{"compound": "rutile GeO2", "space_group": "P42/mnm", "system": "interstitial Mo", "method": "r²SCAN", "remark": "the spin is unsure; a lower state may be missing", "unpaired electrons (charge +6)": 0.0, "unpaired electrons (charge +5)": 1, "unpaired electrons (charge +3)": 1, "unpaired electrons (charge +2)": 2, "local moment on the Mo atom (charge +5, in its PAW sphere) [μB]": 0.83, "local moment on the Mo atom (charge +3, in its PAW sphere) [μB]": 0.88}
{"compound": "InAl3P4", "space_group": "P-43m", "system": "Pt on Al's site, an ordered alloy", "method": "r²SCAN", "remark": "the spin is unsure", "unpaired electrons (charge +2)": 1, "unpaired electrons (charge +1)": 0.0, "unpaired electrons (charge 0)": 1, "unpaired electrons (charge -2)": 1, "local moment on the Pt atom (charge +2, in its PAW sphere) [μB]": 0.22, "local moment on the Pt atom (charge 0, in its PAW sphere) [μB]": 0.29}